Computed values

When C8H23AgN2O5 (space group P-1) is calculated with r2SCAN+rVV10, the formation energy relative to the convex hull is 72 meV/atom, the cohesion energy is 4.13 eV atom⁻¹ and the D_calc is 1.76 g/cm3. When YPtZn3 (space group Cmcm) is calculated with r²SCAN, the real part of the dielectric constant at a wavelength of 633 nm is -13 and the ε2 at 633 nm is 10. When SrHfVO5 (space group C2/c) is calculated with r2SCAN+U, the main component Vzz of the EFG tensor at Sr is 11.9 ×10²¹ V/m², the asymmetry parameter η of the Sr EFG tensor is 0.47, the size of the Sr NMR quadrupolar coupling CQ is 87.8 MHz, the highest pure quadrupole resonance frequency of strontium is 14.4 MHz, the main component Vzz of the EFG tensor at Hf is -36.9 ×10²¹ V/m² and the asymmetry parameter η of the Hf EFG tensor is 0.08. We ran r²SCAN on VMo2Cr (space group Fm-3m) and found that its mean V Bader volume is 10.4 Å^3, its mean Mo Bader volume is 16.7 Å^3 and its mean Cr Bader volume is 11.7 Å^3. We ran r2SCAN+rVV10 shifted to the HSE06 gap on Sr4P2IBr (space group R-3m) and found that its computed absorption threshold measured from the band-gap energy is 0.14 eV, its threshold energy for direct absorption of 10 per micrometer is 2.76 eV, its direct absorption coefficient at 589 nm is 0.00 per μm and its limiting efficiency of a 0.5-micrometre-thick solar cell based on the direct absorption spectrum is 13.6 %. When La2CuGaSe5 (space group Cmc21) is calculated with r2SCAN+rVV10, the G is 30.8 GPa, the E-modulus is 78.2 GPa, the Poisson ratio (ν) is 0.27, the D_calc is 6.11 g/cm3, the bulk modulus B is 55.0 GPa and the Ranganathan–Ostoja-Starzewski anisotropy index is 0.24. We ran r²SCAN on CaAg2 (space group P6/mmm) and found that its reflectance at 450 nm is 74 %, its reflectance at 550 nm is 74 %, its reflectance at 633 nm is 72 % and its reflectance at 650 nm is 71 %. When K2PbHgBr6 (space group R3) is calculated with r2SCAN+rVV10, the shortest Hg–Br distance is 2.77 Å, the shortest Pb–Br distance is 2.95 Å and the shortest K–Br distance is 3.23 Å. We ran r²SCAN on Ba2RhIn2 (space group C2/m) and found that its shortest Rh–In distance is 2.74 Å and its shortest Ba–Rh distance is 3.32 Å. When Cu(H3PO4)2(H2PO4)2 (space group P-1) is calculated with r2SCAN+rVV10, the formation enthalpy is -1.65 eV atom⁻¹. When ScZrGa2 (space group Amm2) is calculated with r²SCAN, the Drude plasma energy ħΩ_p is 3.53 eV, the vF,rms is 3.67 ×10⁵ m/s, the electrical resistivity times electron MFP is 15.1 ×10⁻¹⁶ Ω m², the minimum plasma energy ħω_p is 2.39 eV, the ωp,max is 4.61 eV and the product of resistivity and electron mean free path along the most favourable axis is 8.56 ×10⁻¹⁶ Ω m². When Ta5W2 (space group R-3m) is calculated with r²SCAN, the reflectance at 450 nm is 49 %, the reflectance at 550 nm is 49 %, the reflectance at 633 nm is 49 % and the reflectance at 650 nm is 50 %. When Hf3NbMn4 (space group Pmmm) is calculated with r²SCAN, the main component Vzz of the EFG tensor at Nb is -2.65 ×10²¹ V/m², the asymmetry parameter η of the Nb EFG tensor is 0.92, the size of the Nb NMR quadrupolar coupling CQ is 20.5 MHz and the highest pure quadrupole resonance frequency of niobium is 3.17 MHz. We ran r²SCAN on Rb2AmP4O12 (space group I-4) and found that its DOS effective mass md* of the conduction band is 0.32 mₑ, its CB effective density of states at room temperature is 4.5e+18 cm^-3, its ΔE to next CB (same spin) is 1.36 eV, its spin splitting between the conduction band edges is 0.11 eV, its hole density-of-states effective mass is 19 mₑ and its valence band effective density of states Nv at room temperature is 2e+21 cm^-3. When In5Te (space group Cmmm) is calculated with r²SCAN, the imaginary part of the interband dielectric function at 0.5 eV is 125, the imaginary part of the interband dielectric function at 0.75 eV is 95, the imaginary part of the interband dielectric function at 1 eV is 70, the imaginary part of the interband dielectric function at 1.25 eV is 49, the imaginary part of the interband dielectric function at 1.5 eV is 36 and the imaginary part of the interband dielectric function at 2 eV is 21. We ran r2SCAN+rVV10 on Rb2CaBe2Se4 (space group C2/m) and found that its electron occupation of the 4p subshell per rubidium atom is 6.0, its centroid of the occupied Rb 4p PDOS (E_VBM = 0) is -11.02 eV, its electron occupation of the 4p subshell per selenium atom is 4.9 and its centroid of the occupied Se 4p PDOS (E_VBM = 0) is -2.05 eV. We ran r²SCAN on ScZrAl4 (space group F-43m) and found that its color coordinate L* is 83, its color coordinate a* is 0.00, its yellowness (b*) is 4 and its C*ab is 4. When CrSiPO (space group P4/nmm) is calculated with r²SCAN, the average Cr Bader charge is 1.46 e, the average Si Bader charge is 1.13 e, the average P Bader charge is -1.25 e and the average O Bader charge is -1.34 e. When C5H4ClGeNOS (space group P21/c) is calculated with r2SCAN + spin-orbit coupling, the r2SCAN band gap with spin-orbit coupling is 2.98 eV. When YCu4Au (space group F-43m) is calculated with r²SCAN, the average Y Bader charge is 1.71 e, the average Cu Bader charge is -0.21 e and the average Au Bader charge is -0.88 e. We ran r²SCAN on Cu4CrTe4 (space group I-42m) and found that its electron occupation of the 5p subshell per tellurium atom is 4.6 and its centre of gravity of the occupied Te 5p states with respect to the Fermi energy is -3.23 eV. When FeCoZn2 (space group P4mm) is calculated with r²SCAN, the cell volume per atom is 12.5 Å^3/atom. We ran r2SCAN+rVV10 on C8H12MnN10O2 (space group Cc) and found that its Pugh's ductility index (B/G) is 2.26, its speed of longitudinal sound waves is 4.17 km s⁻¹, its transverse sound velocity is 2.20 km s⁻¹, its average sound velocity is 2.46 km s⁻¹, its T_Debye is 343 K and its κ_min is 1.0 W/m-K. When Sr2Au5Zn5 (space group Pmmm) is calculated with r²SCAN, the D(EF) with spin-orbit interaction is 0.35 per eV per atom.